Calculated properties

diindium triselenide (P63mc) | HSE06 | HSE06 band gap of the free-standing monolayer 1.05 eV